Calculated properties

When interstitial Ir in monoclinic HfO2 (space group P21/c) (charge 0, spin 1/2, about C1 symmetry, nucleus: O with 3 Hf at 2.05 to 2.18 Å and 1 Ir at 2.47 Å, 2.47 Å from the atom with the most spin) is calculated with PBEsol on HSE06 geometries (remark: this charge is never the stable one), the isotropic ¹⁷O hyperfine coupling a is -57.1 MHz, the axial ¹⁷O hyperfine coupling b (A∥ = a + 2b) is -21.9 MHz and the net spin on the atom (in its Voronoi cell) is 0.151 electrons.